{"formula": "Sc3VIr4", "sg": "R-3m, No. 166", "xc": "DFT (PBEsol)", "volume per atom [A^3/atom]": 16}
{"formula": "SrLiSb", "sg": "P63/mmc, No. 194", "xc": "HSE06 hybrid DFT", "remark": "without LO-TO splitting", "highest-frequency Γ mode without LO–TO splitting [cm-1]": 368}
{"formula": "In2ZrCl6", "sg": "P-3m1, No. 164", "xc": "r2SCAN+rVV10", "volume per atom [A^3/atom]": 27}
{"formula": "MnIn2S2Se2", "sg": "C2, No. 5", "case": "120° spin-spiral state", "xc": "DFT (PBEsol)", "⟨dNN⟩ [Å]": 2.442}
{"formula": "MnHgTe2", "sg": "R-3m, No. 166", "case": "tetrahedral magnetic structure", "xc": "HSE06 hybrid DFT", "net magnetic moment μ [μB/atom]": 0.0}
{"formula": "BaInAlF6", "sg": "P312", "xc": "rMS-RPBEl", "remark": "doubtful: it relaxed to a cell whose proportions differ from the given one's by over 8%", "volume per atom [A^3/atom]": 21}
{"formula": "SrAu2P2", "sg": "I4/mmm", "xc": "DFT (PBEsol)", "formation enthalpy [eV/atom]": -0.5}
{"formula": "CdSb2", "sg": "I4122", "xc": "PET-MAD-S 1.6 (machine-learned potential)", "lowest zone-centre optic mode frequency (negative when imaginary) [cm-1]": 39.46}